Simulation summary

HfTiAu2 (P4mm) / PBEsol+DMFT / long-time d-shell moment in the paramagnet (maximum over sites) 0.128 μB / largest instantaneous d-electron local moment 1.648 μB / effective mass enhancement 1.092
Fe1 Nb5 (P4/mmm), (001) plane strained biaxially by +0.8% / PBEsol+DMFT / long-time d-shell moment in the paramagnet (maximum over sites) 0.674 μB / largest instantaneous d-electron local moment 1.961 μB / effective mass enhancement 1.391
Al2 Ru1 (I4/mmm) / PBEsol+DMFT / long-time d-shell moment in the paramagnet (maximum over sites) 0.040 μB / largest instantaneous d-electron local moment 1.383 μB / effective mass enhancement 1.095
Fe2 Rh1 V1 (I4/mmm) / PBEsol+DMFT / long-time d-shell moment in the paramagnet (maximum over sites) 0.831 μB / largest instantaneous d-electron local moment 2.017 μB / effective mass enhancement 1.938
Ti2SnAsTe2 (P-4m2) / PBEsol+DMFT / long-time d-shell moment in the paramagnet (maximum over sites) 0.195 μB / largest instantaneous d-electron local moment 1.636 μB / effective mass enhancement 1.218
H6 Hf1 Te3 Ti2 (Cm) / PBEsol+DMFT / long-time d-shell moment in the paramagnet (maximum over sites) 0.061 μB / largest instantaneous d-electron local moment 1.586 μB
Ga1 Nb2 P1 (R$\bar{3}$m), constrained to the Zr$_{2}$GaP lattice / PBEsol+DMFT / long-time d-shell moment in the paramagnet (maximum over sites) 0.118 μB / largest instantaneous d-electron local moment 1.749 μB / effective mass enhancement 1.105
Al1 Sn1 V6 (Pm$\bar{3}$) / PBEsol+DMFT / long-time d-shell moment in the paramagnet (maximum over sites) 0.451 μB / largest instantaneous d-electron local moment 1.954 μB / effective mass enhancement 1.429
Al1 Co2 Si1 (Immm) / PBEsol+DMFT / long-time d-shell moment in the paramagnet (maximum over sites) 0.303 μB / largest instantaneous d-electron local moment 1.321 μB / effective mass enhancement 1.603
Ni4 Sc1 Sr2 Y1 Zn2 (C222), constrained to the Sr$_{2}$YScPt$_{4}$Zn$_{2}$ lattice / PBEsol+DMFT / long-time d-shell moment in the paramagnet (maximum over sites) 0.049 μB / largest instantaneous d-electron local moment 0.946 μB / effective mass enhancement 1.161
N3 Ti2 Y1 (P$\bar{3}$m1), constrained to the YHf$_{2}$N$_{3}$ lattice / PBEsol+DMFT / long-time d-shell moment in the paramagnet (maximum over sites) 0.132 μB / largest instantaneous d-electron local moment 1.404 μB / effective mass enhancement 1.222
C1 Hf3 N3 Ti1 (P4/mmm) / PBEsol+DMFT / long-time d-shell moment in the paramagnet (maximum over sites) 0.049 μB / largest instantaneous d-electron local moment 1.463 μB / effective mass enhancement 1.048
NiPbO3 (R-3) / PBEsol+DMFT / long-time d-shell moment in the paramagnet (maximum over sites) 0.031 μB / largest instantaneous d-electron local moment 1.184 μB
2H-niobium disulfide, uniaxially strained by +3% along [11$\bar{2}$0] / PBEsol+DMFT / long-time d-shell moment in the paramagnet (maximum over sites) 0.253 μB / largest instantaneous d-electron local moment 1.691 μB / effective mass enhancement 1.178
As2 Cr1 Hf1 (P$\bar{3}$m1) / PBEsol+DMFT / long-time d-shell moment in the paramagnet (maximum over sites) 3.264 μB / largest instantaneous d-electron local moment 3.520 μB
C1 Sn1 Ti1 Zr1 (P6$_{3}$mc) / PBEsol+DMFT / long-time d-shell moment in the paramagnet (maximum over sites) 0.092 μB / largest instantaneous d-electron local moment 1.564 μB / effective mass enhancement 1.066